Calculated properties

## InP (indium monophosphide), Bi substituting for In, neutral
PBEsol results
remark: from a small supercell, whose images affect the defect strongly
distance from Bi to P (the 4 nearest P): 2.74 Å
stretching force constant between Bi and P (the 4 nearest P): 4.7 eV/Å²